| Crystal | Symmetry | Functional | Remark | Orientationally averaged effective hole mass (harmonic average) [m_e] |
|---|---|---|---|---|
| InGaAl2SbAs3 | Cm | LDA | doubtful: the gap is so narrow that the bands may be inverted | 0.083 |
| Ba4LiAg3P4 | Imm2 | PBEsol | doubtful: the gap is so narrow that the bands may be inverted | 0.146 |
| LiRbNa2S2 | P4mm | MS2 | - | 1.015 |
| Al5PAsSb3 | Imm2 | MS0 | - | 0.269 |